Calculated properties

* As2 Mg4 O9 [#165], P-3c1 atomic arrangement with 67% mixed pairs: r2SCAN meta-GGA (remark: doubtful: it includes the strain energy of another functional's geometry) energy relative to the P-3c1 ordering with 50% unlike pairs 77.61 meV/atom